Computed values

[HSEsol] Au3GeSb (space group P-1), (010)-oriented surface, 12.4 Å thin film (remark: doubtful: it includes the strain energy of another functional's geometry): surface energy γ = 0.49 J m-2
[SevenNet-l3i5 (machine-learned potential)] Ti2Co7 (space group Fmmm), (001)-oriented surface, 5.8 Å thin film: surface energy γ = 2.18 J m-2
[r2SCAN+rVV10+SOC] Ti3Ga (space group Pmmn), (001)-oriented surface, 10.2 Å thin film: surface energy γ = 2.15 J m-2
[DFT (r2SCAN)] Zr4AuGaN2 (space group P-6m2), (11-20) surface, 4.9 Å film: surface energy γ = 1.75 J m-2
[hybrid DFT (HSE06)] Y5Sn3 (space group I4/mcm), (101) surface, 5.4 Å film (remark: doubtful: it includes the strain energy of another functional's geometry): surface energy γ = 0.97 J m-2
[MACE-MPA-0 (machine-learned potential)] HoPtSi (space group Pnma), (100) surface, 3.5 Å film: surface energy γ = 1.34 J m-2
[DFT (r2SCAN)] Cd3HgS2Se2 (space group R3m), (11-20) surface, 6.3 Å film: surface energy γ = 0.38 J m-2
[DFT-LDA] CaMgAuIn (space group Cmc2_1), (010)-oriented surface, 10.4 Å thin film (remark: doubtful: it includes the strain energy of another functional's geometry): surface energy γ = 0.97 J m-2
[optB86b-vdW] MgLaIrGe2 (space group I-4m2), (100)-oriented surface, 10.4 Å thin film (remark: doubtful: it includes the strain energy of another functional's geometry): surface energy γ = 1.46 J m-2
[DFT (r2SCAN)] RhNiCuZn (space group F-43m), (110)-oriented surface, 6.1 Å thin film: surface energy γ = 1.82 J m-2
[r2SCAN+D3(BJ)] R-Nb2O5, (010)-oriented surface, 9.6 Å thin film (remark: doubtful: it includes the strain energy of another functional's geometry): surface energy γ = 1.01 J m-2
[DFT (r2SCAN)] Y4Zn3Al (space group R-3m), (10-10)-oriented surface, 4.3 Å thin film: surface energy γ = 1.25 J m-2